DFT results

CH3CH2CH2CH on the Si-terminated (111) surface of CoSi2 by rev-vdW-DF2 => shortest C–Si bond length between adsorbate and surface 1.85 Å, shortest C–Co bond length between adsorbate and surface 2.12 Å, r_max(C–C), adsorbate-internal bonds 1.53 Å
gas-phase dissociative electron attachment e⁻ + norbornadiene → C7H7 (SMILES C1=CC2C=C[C]1C2) + H⁻, parent molecule: bicyclo[2.2.1]hepta-2,5-diene by PBE0-D3(BJ)//ωB97X-D3(BJ) (remark: not checked against measurements) => minimum energy thermochemically required for the reaction at 0 K 3.91 eV